Computed values

CoSi2 in Fm-3m, free-standing 1.88 nm thick (110) film, thickness of 10 atomic planes / DFT-r2SCAN (remark: this method missed its lab check on elements' work functions) / WF 4.96 eV
N(CH3)2 overlayer on tetragonal WSi2(112) with Si termination, supercell area of 1.24 nm² / rev-vdW-DF2 (remark: the surface itself rearranges; a forced packing, past saturation) / Φ at 7.2 adsorbates per nm² 3.05 eV / average Bader charge per adsorbate at a coverage of 7.2 nm⁻² -0.76 e
I/Ir(111) with 1.3 I atoms nm⁻² adsorbed on the originally clean surface, 0.76 nm² supercell / r2SCAN+rVV10 (remark: this method missed its lab check on level shifts) / φ 4.91 eV / modification-induced work function change, ΔΦ -0.74 eV
Os in P63/mmc, free-standing 0.71 nm thick (10-10) film, 6 atomic layers, both faces Os-terminated and cut 0.79 Å above the next layer / DFT-r2SCAN (remark: this method missed its lab check on elements' work functions; magnetic here, unlike the bulk, perhaps spuriously) / WF 5.20 eV
RhSi in P213, free-standing 0.81 nm thick (111) film, 12 atomic layers, unlike faces with the top one Rh-terminated and cut 0.81 Å above the next Si layer / DFT-r2SCAN (remark: this method missed its lab check on elements' work functions) / average work function of the top and bottom surfaces 4.88 eV
Cu in Fm-3m, free-standing 1.77 nm thick (110) film, thickness of 14 atomic planes / DFT-r2SCAN (remark: this method missed its lab check on elements' work functions) / WF 4.43 eV
clean W(110), inhibitor layer of (dimethylamino)trimethylsilane (bound by SiMe3(NMe2) → SiC5H14N* + ½ H2), 1.48 nm² surface unit cell, packing density 0.7 molecules/nm² / r2SCAN+rVV10 / E_vac − E_F 3.86 eV
an adlayer of cod on Rh(111), 1.01 nm² cell, cod: 1,5-cyclooctadiene / rev-vdW-DF2 (remark: a forced packing, past saturation) / Φ at 4.0 adsorbates per nm² 4.31 eV / average Bader charge per adsorbate at a coverage of 4.0 nm⁻² -0.17 e
MoSi2 in I4/mmm, free-standing 0.78 nm thick (001) film, 6 atomic layers, both faces Si-terminated and cut 1.29 Å above the next Mo layer, with 9.7 O atoms/nm² adsorbed in an ordered layer on the top face / DFT-r2SCAN (remark: this method missed its lab check on elements' work functions; partly reconstructed from the ideal cut) / average work function of the top and bottom surfaces 4.82 eV
SiCl(ads) on Ru(0001), supercell area of 1.02 nm² / rev-vdW-DF2 (remark: at best metastable in rev-vdW-DF2; a forced packing, past saturation) / Φ at 15.7 adsorbates per nm² 4.07 eV / average Bader charge per adsorbate at a coverage of 15.7 nm⁻² 0.46 e
an adlayer of CHC on Mo(321), 1.11 nm² cell / rev-vdW-DF2 / Φ at 0.9 adsorbates per nm² 4.43 eV / average Bader charge per adsorbate at a coverage of 0.9 nm⁻² -1.43 e / Φ at 2.7 adsorbates per nm² 4.40 eV / average Bader charge per adsorbate at a coverage of 2.7 nm⁻² -1.43 e / Φ at 3.6 adsorbates per nm² 4.42 eV / average Bader charge per adsorbate at a coverage of 3.6 nm⁻² -1.41 e
pseudomorphic Ta on bare ZrN(100), 2 monolayers / r2SCAN+rVV10 / work function (WF) 3.98 eV / shortest interfacial bond length to substrate N 2.19 Å / net atomic charge from Bader analysis, per first-layer atom 0.13 e / abs(m_s) per atom in the topmost layer, Hirshfeld partitioning 0.00 μB / d-band centre of the outermost atomic layer, referenced to the Fermi energy 1.04 eV
atomic N adlayer on the Ni/Si-terminated NiSi(010) surface (b < a < c), supercell area of 1.16 nm² / rev-vdW-DF2 / Φ at 0.9 adsorbates per nm² 5.00 eV / average Bader charge per adsorbate at a coverage of 0.9 nm⁻² -1.89 e / Φ at 3.5 adsorbates per nm² 4.91 eV / average Bader charge per adsorbate at a coverage of 3.5 nm⁻² -1.94 e / Φ at 5.2 adsorbates per nm² 4.91 eV / average Bader charge per adsorbate at a coverage of 5.2 nm⁻² -1.94 e
Al in Fm-3m, free-standing 1.2 nm thick (100) film, thickness of 6 atomic planes / PBEsol on rescaled r2SCAN geometries (remark: this method missed its lab check on elements' work functions) / WF 4.29 eV
pseudomorphic Cu on Ag(100), 2 monolayers / r2SCAN+rVV10 / work function (WF) 4.47 eV / shortest interfacial bond length to substrate Ag 2.69 Å / net atomic charge from Bader analysis, per first-layer atom 0.04 e / abs(m_s) per atom in the topmost layer, Hirshfeld partitioning 0.00 μB / d-band centre of the outermost atomic layer, referenced to the Fermi energy -2.25 eV
IrAl in Pm-3m, free-standing 1.82 nm thick (111) film, 21 atomic layers, symmetric Al termination / RPBE on rescaled r2SCAN geometries (remark: this method missed its lab check on elements' work functions) / WF 4.59 eV